Task: estimate the optB88-vdW//rev-vdW-DF2 result for H loss from cyclo[C(CHCH2)CHCHCHCH]* to the surface, giving cyclo[C(CHCH)CHCHCHCH]* + H*, on Ru(0001) (remark: not checked against measurements).
Answer: ΔE_rxn (species adsorbed separately) -0.10 eV

Q: What does optB88-vdW//r2SCAN+rVV10 give for the reaction Ru(chd)(CO)3 → Ru(chd)(CO)2* + CO* (Ru(chd)(CO)3 = tricarbonyl(1,3-cyclohexadiene)ruthenium) on Mo (110), bare (lateral cell area: 1.12 nm²) (remark: not checked against measurements)?
A: The reaction energy from the separated reactants to the adsorbed products is -4.92 eV.